DFT results

Crystal; Symmetry; System; Functional; Remark; Result
amorphous InGaZnO_x (In/Ga/Zn molar ratio 2/3/1); -; "Ga atom (bonded to 4 O; to 5 O without the defect; 3.83 Å from the defect) at an O vacancy (charge +2; the missing O was bonded to 1 In, 1 Ga and 1 Zn; nearest metals Zn at 1.7 Å, Ga at 1.9 Å, In at 2.3 Å, Ga at 3.5 Å and Ga at 3.8 Å)"; HSE06 on r2SCAN geometries; "such values missed their lab check; a learned potential made the glass"; C_Q (e²qQ/h) of ⁷¹Ga 23.4 MHz
bare, unpassivated (001) surface of the C54 polymorph of TiSi₂; -; "Ti atom (in C9H24N3Ti; bonded to 3 N, and to 2 Si and Ti of the surface) of reacted Ti(NEtMe)4 (split into C9H24N3Ti (on Si and Ti) and C3H8N (on Ti)), adsorbed at an areal density of 0.64/nm²"; r2SCAN ΔSCF on r2SCAN+rVV10 geometries; "not checked against measurements; the thin slab distorts; the surface is metastable, as it has a lower form; other products may be lower; less sure for a transition metal in a compound"; "core-level Ti 2p3/2 binding-energy shift (relative to Ti bonded to 4 N in gaseous Ti(NEtMe)4, after adding the adsorbate-free surface's work function) -1.95 eV; initial-state part of the Ti 2p3/2 shift (relative to Ti bonded to 4 N in gaseous Ti(NEtMe)4, after adding the adsorbate-free surface's work function) 0.83 eV; final-state (screening) part of the Ti 2p3/2 shift (relative to Ti bonded to 4 N in gaseous Ti(NEtMe)4, after adding the adsorbate-free surface's work function) -2.78 eV"
Si(100)-2×1 surface saturated with H–Si–Si–OH dimers, all oriented the same way within a row; -; "Sn atom (in Cl3Sn; bonded to 3 Cl, and to Si of the surface) of reacted SnCl4 (split into Cl3Sn (on Si) and Cl (on Si)), adsorbed at an areal density of 0.85/nm²"; r2SCAN on r2SCAN+rVV10 geometries; "the surface is metastable, as it has a lower form; other products may be lower"; Bader effective charge of tin in the ground state 1.43 e
amorphous InGaZnO_x (In/Ga/Zn molar ratio 3/2/1); -; "O atom (bonded to 3 In and 1 Zn; 3.02 Å from the defect) at an O vacancy (charge +2; the missing O was bonded to 1 In and 2 Ga; nearest metals Ga at 1.9 Å, Ga at 2.1 Å, In at 2.1 Å, In at 3.3 Å and Ga at 3.5 Å)"; DFT (r2SCAN); "not checked against measurements; a learned potential made the glass; includes a lasting rearrangement of the glass; without the cell's charged background, about 0.2 eV higher per unit of positive charge; with the core hole its sign may differ"; "O 1s binding energy shift in the initial-state approximation, relative to the O mean in the pristine film 0.12 eV; change in the atom's initial-state O 1s binding energy on introducing the defect 0.33 eV"
glassy Ga₂O₃; -; "Ga atom (bonded to 5 O; 2.83 Å from the defect) at interstitial H (charge -1; as H on metal; nearest metals Ga at 1.6 Å, Ga at 1.8 Å, Ga at 2.8 Å, Ga at 2.8 Å and Ga at 3.0 Å)"; LAK on r2SCAN geometries; "such values missed their lab check; a learned potential made the glass; usually not the lowest form at this charge; includes a lasting rearrangement of the glass"; C_Q (e²qQ/h) of ⁷¹Ga -13.9 MHz
NbF₅ adsorbed on Si-terminated NbSi₂(101̄2) precovered with 13.7 F per nm²; -; slab cell with a surface area of 1.53 nm²; rev-vdW-DF2; "the surface itself rearranges; an adsorbed state may be short-lived; it may split as it lands; may include a further rebuilding of the surface"; max. Nb-F bond length (adsorbate) 1.91 Å
single Mg atom on freestanding 1H-WSe₂ monolayer with two adjacent Se column vacancies (four Se atoms missing); -; -; HSE06+rVV10 on r2SCAN+rVV10 geometries; "not checked against measurements; a trap on the path costs more to leave; leaving the opening costs more"; ΔE‡ for passage through the sheet, relative to the landing site 1.82 eV
SiHBr(ads) → SiBr(ads) + H(ads) on clean Si-terminated ZrSi₂(021), axes c < a < b; -; -; r2SCAN+rVV10//rev-vdW-DF2; not checked against measurements; surface reaction energy ΔE, each adsorbate in its own cell -0.66 eV
amorphous Ga-Zn oxide (Ga:Zn = 5:1); -; "Zn atom (bonded to 4 O; 2.65 Å from the defect) at an O vacancy holding one H (charge -1; as H on metal; the missing O was bonded to 3 Ga; nearest metals Ga at 1.9 Å, Ga at 2.0 Å, Ga at 2.5 Å, Ga at 2.9 Å and Zn at 3.0 Å)"; HSE06 on r2SCAN geometries; "such values missed their lab check; a learned potential made the glass; metals trap two of the electrons; includes a lasting rearrangement of the glass"; ⁶⁷Zn quadrupolar coupling constant C_Q -19.8 MHz
ZrSiO4; I41/amd; F on O's site next to N on O's site, charge +1, spin 1/2, about Cs symmetry, nucleus: O with 1 Si at 1.62 Å and 2 Zr at 2.13 to 2.28 Å, 2.85 Å from the atom with the most spin, mean of 2 alike; DD-PBE0 on HSE06 geometries; -; "isotropic ¹⁷O hyperfine constant A_iso -2.06 MHz; anisotropic ¹⁷O hyperfine coupling constant b (A∥ = a + 2b) -2.39 MHz; ¹⁷O quadrupole coupling constant -2.81 MHz; atomic spin population (Voronoi partitioning) 0.012 electrons"
GeTe; No. 160; polar rhombohedral structure, in compression along [10-10], other stresses relaxed; DFT-PBEsol; past the first instability in r2SCAN; "σ_true (compression positive) at compressive strain ε = 10% 5.99 GPa; σ_true (compression positive) at compressive strain ε = 12% 6.33 GPa; σ_true (compression positive) at compressive strain ε = 13% 6.40 GPa; σ_true (compression positive) at compressive strain ε = 14% 6.47 GPa; σ_true (compression positive) at compressive strain ε = 16% 6.73 GPa; σ_true (compression positive) at compressive strain ε = 18% 7.12 GPa"
Ni_Al at the Σ3 (112)[11̄0] STGB in L1₂ Al₃Sc; -; 0.61 solutes per nm² of boundary; RPBE; not checked against measurements; segregation energy at the most favorable site relative to the corresponding bulk Al₃Sc site, negative if segregating -0.12 eV